Calculated properties

SiMe3(NHSiMe3) adsorbed on β-Si3N4(0001) with 6.0 OH and 6.0 NH per nm² (coverage 0.67 per nm², intact) was studied in r2SCAN+rVV10 (remark: the surface is metastable, as it has a lower form), where its net Bader charge of the adsorbate equals 0.09 e and its shift in the local vacuum level above the surface upon adsorption equals -0.78 eV.

gaseous Ga(hfac) (name: (hexafluoroacetylacetonato)gallium) was studied in PBE0-D3(BJ)//ωB97X-D3(BJ) (remark: not checked against measurements), where its ionisation energy (vertical) equals 9.69 eV, its IE_ad equals 8.98 eV, its EA (vertical) equals 1.31 eV, its adiabatic EA equals 1.86 eV and its VDE of the anion equals 2.40 eV.

the B-decorated (10-11)[1-210] symmetric tilt grain boundary in hcp Ru (1.52 solute atoms per nm²) was studied in RPBE (remark: the same calculation in r2SCAN missed its lab check), where its ΔE$_{seg}$ of the lowest-energy segregation site vs. the most stable bulk Ru site (negative = favourable) equals -0.46 eV.

Within HSE06 on r2SCAN geometries, an O atom (bonded to 2 In and 2 Zn at 1.99 to 2.19 Å) in InGaZnO$_{4}$ in a low-density amorphous state at 4.75 g/cm³ (defect-free, quenched sample 6) (remark: such values missed their lab check; a learned potential made the glass) is found to have a nuclear quadrupole coupling constant C_Q of ¹⁷O of -2.23 MHz.

Within HSE06, the point defect $\mathrm{N_{O}}$ in hexagonal GeO$_{2}$ (charge 0, spin 1/2, about C1 symmetry, nucleus: O with 2 Ge at 1.74 Å, 2.96 Å from the atom with the most spin) is found to have a principal component of A(¹⁷O) with the smallest absolute value of -2.48 MHz, a principal component of A(¹⁷O) with the second-largest magnitude of -2.53 MHz, a largest-magnitude principal value of the ¹⁷O hyperfine tensor of -6.29 MHz and a core contribution to the ¹⁷O Fermi contact term of 0.75 MHz.

Within harmonic transition-state theory on r2SCAN+rVV10//rev-vdW-DF2, the reaction Al(CH3CH(CH2)CH3)3* → Al(CH3CH(CH2)CH3)2* + CH3CH(CH2)CH3* on Al/Ni-terminated NiAl(110) precovered with 1.8 (Cp) per nm² (1.64 nm² cell) (remark: the same calculation in rev-vdW-DF2 missed its lab check on clean surfaces' barriers; the saddle has no imaginary mode on a rigid slab; getting through the layer probably has a higher barrier; may be too fast, as any rise to the separated fragments isn't counted) is found to have a log10(s$_{r}$) at 300 °C, with s$_{r}$ the reactive sticking coefficient without blocking by the layer of -2.6.

Within r2SCAN+rVV10, the etch step (*Ge)3GeH + HF(g) + NH3(g) → (*Ge)3GeF + H2(g) + NH3(g) (HF replacing H, with NH3 as the proton's relay) on H-terminated Ge(111) (one H per surface Ge atom) (1.25 nm² cell) (remark: its k-points omit Γ, so the gap may be too wide) is found to have an E$_{LUMO}$ − E$_{vac}$ of the slab (after the step, any gaseous product desorbed) of -3.51 eV.

Within rev-vdW-DF2, F replacing one Se atom in an isolated Janus MoSSe monolayer of 2H type (remark: such values missed their lab check) is found to have an ε(+/0) − E$_{v}$ of 0.80 eV, an E$_{c}$ − ε(+/0) of 0.81 eV, a charge-state transition energy E(+1/0) on the absolute vacuum scale of -5.06 eV, an ε(0/-) − E$_{v}$ of 1.82 eV, an E$_{c}$ − ε(0/-) of -0.21 eV and a charge-state transition energy E(0/-1) on the absolute vacuum scale of -4.04 eV.

Within PBEsol, MgAlSi [Pnma, orthorhombic] (remark: not checked against measurements) is found to have a ρλ along the a axis at constant λ of 31.4 ×10⁻¹⁶ Ω m², a resistivity–mean free path product for transport along b, constant-λ approximation of 9.50 ×10⁻¹⁶ Ω m², a ρ₀λ product along c (constant mean free path approximation) of 12.3 ×10⁻¹⁶ Ω m² and a direction-averaged ρ₀λ product (constant mean free path approximation) of 13.7 ×10⁻¹⁶ Ω m².

wurtzite Al$_{0.75}$Sc$_{0.25}$N with zirconium substituted on 6.25% of cation sites and a compensating cation-vacancy concentration of 2.08% of cation sites ((0001) film at 0% biaxial strain, one quasi-random Al32Sc12Zr3N48 cell) was studied in r2SCAN (remark: the same calculation in r2SCAN+rVV10 missed its lab check), where its thickness-mode electromechanical coupling coefficient kt² equals 19.2 %.

Within r2SCAN+rVV10, a free-standing (001) film of 12 cation layers cut from polar orthorhombic (Pca21) ZrO2 (polar axis c, with 2 H2O taken up on each face and 1 × (H⁺ taken off on the positive face and H⁺ added on the negative face) per 27 Å² cell) (remark: not checked against measurements) is found to have an interlayer spacing between cation layers 1 and 2 (numbered from the positively polarized surface) of 2.537 angstrom, an interlayer spacing between cation layers 2 and 3 (numbered from the positively polarized surface) of 2.529 angstrom, an interlayer spacing between cation layers 3 and 4 (numbered from the positively polarized surface) of 2.539 angstrom, an interlayer spacing between cation layers 4 and 5 (numbered from the positively polarized surface) of 2.538 angstrom, an interlayer spacing between cation layers 5 and 6 (numbered from the positively polarized surface) of 2.539 angstrom and an interlayer spacing between cation layers 6 and 7 (numbered from the positively polarized surface) of 2.540 angstrom.

Within harmonic transition-state theory on r2SCAN+rVV10//rev-vdW-DF2, the surface reaction Al(CH$_{3}$)$_{2}$Cl(ads) + CuCl(ads) → Al(CH$_{3}$)$_{2}$Cl$_{2}$(ads) + Cu(ads) on Al-terminated θ-CuAl$_{2}$(001) (remark: the same calculation in rev-vdW-DF2 missed its lab check on barriers; the surface itself rearranges; further bonds break past the saddle) is found to have a log10 of the reverse rate constant in s⁻¹ at 300 °C, per site at unit coverages of 7.3.

the aqueous cleavage of the Si-O bond of Si(OH)3-OAl(OH)3⁻ (a cluster model of a silicate of Al) by OH⁻ (3 further explicit waters, etchant at 1 mol/L, associative path) was studied in LC-ωPBE-D3(BJ)/SMD//B3LYP-D4 (remark: this method missed its lab check; the change with temperature is unreliable; continuum solvation is poor at so high a charge; the metal has fewer neighbors than in many solids, so may react far more easily than its film; the metal may hold too few waters; forms with a further bridge, which can be much lower, were left out), where its base-10 logarithm of the per-bond Eyring rate in s⁻¹ at 80 °C and an etchant concentration of 1 mol L⁻¹ equals -1.1.

Within r2SCAN + defect scattering theory, Mn on Ti's site in TiSi2 [Fddd] (with a the shortest axis and c the longest) (remark: not checked against measurements; it's magnetic in only some functionals) is found to have a direction-averaged residual resistivity per atomic percent in the dilute limit of 18.7 μΩ cm per at.%, an a-axis residual resistivity per atomic percent in the dilute limit of 17.1 μΩ cm per at.%, a Δρ$_{0}$,b/c in the dilute limit of 18.5 μΩ cm per at.% and an out-of-plane (c-axis) residual resistivity per at.%, dilute limit of 20.5 μΩ cm per at.%.

the short-circuited Mo(110)/Pca2_1-Hf$_{0.5}$Zr$_{0.5}$O$_{2}$(001)/Mo(110) heterostructure (8 cation planes thick, ordered alloy, bcc Mo strained to fit the film, abrupt single-domain model, polarization counted from cubic fluorite, with 1/2 O removed for each outermost cation at its top interface, polarized away from the top interface) was studied in LDA on r2SCAN+rVV10 geometries (remark: not checked against measurements), where its change in the top electron barrier on going from the stoichiometric to the off-stoichiometric interface equals -0.13 eV.

surface decomposition of SiFI3* to SiFI2* + I* on the Si termination of Mo3Si(110) was studied in r2SCAN+rVV10//rev-vdW-DF2 (remark: not checked against measurements), where its ΔE$_{r}$ (each adsorbed species calculated separately) equals -0.52 eV.

the gas-phase dissociative ionization e⁻ + Ti(OMe)4(OH2) → Ti(OMe)4 + H2O⁺ + 2 e⁻ was studied in r2SCAN-D4//ωB97X-D3(BJ) (remark: not checked against measurements), where its 0 K thermochemical threshold energy equals 12.71 eV.

Within RPBE//rev-vdW-DF2, the reaction CH3CH2CH2* → CH3CH2CH* + H* on Si-terminated TaSi2(10-12) is found to have an E$_{a}$ from the adsorbed reactant of 0.85 eV.

the gas-phase reaction HfI4 + Si(OCH3)(OSiH3)3 → Hf(CH3O)I3 + SiI(OSiH3)3 (second reactant: a molecular model of a methoxy group; surface modeled: silica) was studied in ωB97M-V//ωB97X-D3(BJ) (remark: not checked against measurements), where its ΔH$_{r}$(T = 298 K) equals 11.1 kJ/mol, its ΔG of reaction at 100 °C and 1 bar equals 6.6 kJ/mol, its ΔG of reaction at 200 °C and 1 bar equals 5.1 kJ/mol, its ΔG of reaction at 300 °C and 1 bar equals 3.5 kJ/mol and its ΔG of reaction at 400 °C and 1 bar equals 1.9 kJ/mol.

An O atom (neighbours Ga at 1.83 Å (which has 3 O), Zn at 1.97 Å (4 O), Ga at 2.11 Å (5 O); 2.0 Å from the defect) at an O vacancy holding one H (charge 0; as H on metal; the missing O was bonded to 2 Ga and 2 Zn; nearest metals Zn at 1.9 Å, Zn at 2.0 Å, Ga at 2.4 Å, Ga at 2.4 Å and Zn at 3.1 Å) in amorphous Ga-Zn-O with Ga:Zn = 1:1 was studied in r2SCAN (remark: not checked against measurements; a learned potential made the glass; this form is never the stable one in HSE06), where its ¹⁷O isotropic hfcc equals -86.0 MHz, its principal value of A(¹⁷O) with the smallest magnitude equals -63.0 MHz, its principal value of A(¹⁷O) with the second-largest magnitude equals -64.0 MHz and its largest-magnitude principal value of the ¹⁷O hyperfine tensor equals -131 MHz.

Si(CH3)2(N(C(CH3)(NCH3))(CH3)) adsorbed on Ir(111) was studied in r2SCAN+rVV10//rev-vdW-DF2 (remark: the same calculation in rev-vdW-DF2 missed its lab check), where its formation energy referenced to gas-phase CH$_{4}$, NH$_{3}$, SiH$_{4}$ and H$_{2}$ equals 1.74 eV.

H2O adsorbed on W(110) was studied in detailed balance with unit sticking on optB88-vdW//rev-vdW-DF2 (remark: the same calculation in rev-vdW-DF2 missed its lab check on binding energies), where its log10 of the thermal desorption rate constant k$_{des}$ in s⁻¹ at 200 °C equals 8.2, its log10 of the thermal desorption rate constant k$_{des}$ in s⁻¹ at 300 °C equals 9.4 and its log10 of the thermal desorption rate constant k$_{des}$ in s⁻¹ at 400 °C equals 10.1.

the reaction CpH* → (Cp)* + H* on Si-terminated hexagonal MoSi2(10-11) was studied in RPBE//rev-vdW-DF2, where its E$_{a}$ from the adsorbed reactant equals 1.07 eV and its E$_{TS}$ relative to the gas-phase reactant equals 0.66 eV.

a threefold-coordinated Si atom with one dangling bond and three Si neighbours, near the interface between SiO$_{2}$ and Si(001) (model no. 3) (0.8 Å into the Si from interface 2, total charge 0, reaction: Si• + H2 → Si-H + H) was studied in RPBE (remark: one path at one site in one model; the end was held apart, and is no minimum; a doubtful saddle; no saddle lies above both ends; the same calculation in HSE06 missed its lab check), where its activation energy for the reverse reaction, E$_{a}$,r equals 0.00 eV.

BaIrIn2 [Cmcm] (r2SCAN structure, axes a < c < b) was studied in PBEsol, where its ρλ along the a axis at constant λ equals 16.1 ×10⁻¹⁶ Ω m², its resistivity–mean free path product for transport along b, constant-λ approximation equals 31.2 ×10⁻¹⁶ Ω m², its ρ₀λ product along c (constant mean free path approximation) equals 18.4 ×10⁻¹⁶ Ω m² and its ρ·λ (constant-MFP model, with ρ taken as 3/Tr σ) equals 20.2 ×10⁻¹⁶ Ω m².

Within r2SCAN, Ru substituting for Rh at the Σ3 (112)[1-10] symmetric tilt grain boundary in CsCl-type RhAl (substituting on the most open Rh site, one solute atom per 0.87 nm²) (remark: not checked against measurements) is found to have an energy of the segregated solute minus that of the solute on a substitutional site in bulk RhAl of 0.24 eV.

a pseudomorphically strained Ag thin film on an adsorbate-free TaC(100) substrate (2 monolayers) was studied in r2SCAN+rVV10, where its work function (WF) equals 3.93 eV, its nearest-neighbor distance from the first layer to substrate C equals 2.25 angstrom, its average Bader charge of the first-layer atoms equals 0.01 e, its unsigned Hirshfeld spin moment per atom in the outermost layer equals 0.00 Bohr magnetons and its ε$_{d}$ − E$_{F}$ (top layer) equals -4.27 eV.

Within rev-vdW-DF2//r2SCAN+rVV10, the etch step (*GeF)(*Si)2SiF + HF(g) → (*Si)2SiF2 + *GeHF (HF breaking the Si-Ge dimer bond) on dimerized Si$_{0.5}$Ge$_{0.5}$(100)-(2×1) with all dimer atoms singly capped by fluorine (at the Si that starts bonded to F at 1.60, Si at 2.35, Si at 2.36 and Ge at 2.47 Å, whose 2.47 Å bond breaks, 1.22 nm² cell) (remark: not checked against measurements; one random arrangement of the alloy) is found to have a pre-reaction adsorption energy (negative = favorable) of -0.42 eV and an E$_{rxn}$ (product minus isolated reactants) of -1.54 eV.

Within r2SCAN on r2SCAN+rVV10 geometries, an N atom (in C4H14HfN3; bonded to 2 C and Hf; one of 2 alike) of the adsorbed product of the step O-Hf(C5H5)(NMe2)2* + NH3 → O-Hf(NH2)(NMe2)2* + CpH (earlier: HfCp(NMe2)3 binds at O-H and loses NMe2 as HNMe2) on α-cristobalite SiO$_{2}$(101) with 4.9 Q³ silanols/nm² (coverage 0.61 per nm²) (remark: the product may have lower forms) is found to have a Bader atomic charge q(N) in the electronic ground state of -1.29 e, a Bader charge on N in the core-hole state, including the charge of the hole of -1.20 e, a Bader electron gain ΔN of the adsorbate in response to core ionization (overestimates the transferred charge) of 0.11 and a range of initial-state N 1s core-level shifts among like atoms (max − min) of 0.11 eV.

Within ωB97M-V/SMD//B3LYP-D4 with 12 explicit outer waters, the aqueous equilibrium [Ce(H3SiO4)(H2O)7]²⁺ ⇌ [Ce(H3SiO4)(OH)(H2O)6]⁺ + H⁺ (ligand, in any protonation state: silicate) (remark: this method missed its lab check; the method's mean absolute error on like measurements is 1.6 log units) is found to have an acid ionization constant (pK_a) at 25 °C of 10.9 and a Δ$_{r}$G⦵(25 °C) of 62.1 kJ/mol.

Within r2SCAN-D4//ωB97X-D3(BJ), gas-phase dissociative electron capture by [GaH$_{3}$(py)] producing [GaH$_{3}$]⁻ and neutral pyridine (py: pyridine) (remark: not checked against measurements) is found to have a 0 K thermochemical threshold energy of 0.56 eV.

the gas-phase dissociation AlMe(AsH3) → Al(AsH3) + CH3 was studied in r2SCAN-D4//ωB97X-D3(BJ) (remark: not checked against measurements), where its D_0 equals 2.58 eV.